Computed values

2H-AlN, Os_{Al}, charge -2, spin 3/2, about C3v symmetry, nucleus: Al with 4 N at 1.82 to 1.93 Å, 2.84 Å from the atom with the most spin, mean of 3 alike by DD-PBE0 on HSE06 geometries => quadrupole coupling eQVzz/h of ²⁷Al -6.28 MHz, net spin on the atom (in its Voronoi cell) 0.030 electrons
corundum (Al2O3), Zr_{Al}-H_{i} associate, charge -2, spin 1, about C3 symmetry, nucleus: Al with 6 O at 1.84 to 1.98 Å, 4.77 Å from the atom with the most spin, mean of 3 alike by DD-PBE0 on HSE06 geometries (remark: the sign means little, as η is near 1) => quadrupole coupling eQVzz/h of ²⁷Al 2.36 MHz